Computed values

fergusonite yttrium orthotantalate (C2/c, no. 15) / r2SCAN / closest interatomic contact involving tantalum: 1.867 Å